Calculated properties

r²SCAN+rVV10 predicts that an unsupported ultrathin film of alpha-phase Ga<sub>2</sub>O<sub>3</sub> (corundum, R-3c) consisting of 6 cation layers parallel to (11-20) (reference cell for hkl: 5.0 × 5.0 × 13.4 Å, adsorbate loading per face: 2 HF per 39 Å²) (remark: not checked against measurements) has a surface stress along the 5.33 Å cell edge (tensile positive) of -0.95 N/m, a tension-positive surface stress at right angles to the cell's 5.33 Å side of 0.90 N/m and an absolute value of the shear surface stress τ<sub>xy</sub> with x parallel to the 5.33 Å lattice vector of 0.55 N/m.